First-principles data

DFT (PBEsol) predicts that the band of the Mo-Cl stretch of Cl bonded to Mo (one mode per cell) at the reacting site before the step O-MoCl3(OH)* + H2O → O-MoCl2(OH)2* + HCl (earlier: MoCl5 binds at O-H and loses Cl as HCl, then H2O replaces the grafted group's Cl with OH, releasing HCl) on α-cristobalite SiO2(101) with 4.9 single silanols per nm² (1.6 nm² cell) (remark: such values missed their lab check in r2SCAN+rVV10; less sure, as it couples to atoms that were held) has a band position (harmonic approximation) of 415 1/cm.